Calculated properties

1. C₄H₃N₃ (Pc): LDA (remark: doubtful) hole mass (harmonic mean over directions) 4.923 m_e
2. La₄SbSe₂S (Fmmm): GGA-PBEsol density of states within about 0.4 eV of the Fermi level 0.535 states/eV per atom
3. Au₂ZnSnS₄ (I-42m): AK13 (remark: doubtful: the gap is so narrow that the bands may be inverted) mean electron effective mass 0.09 electron masses
4. rocksaline MgWN₂: GGA-PBEsol bulk modulus 273 GPa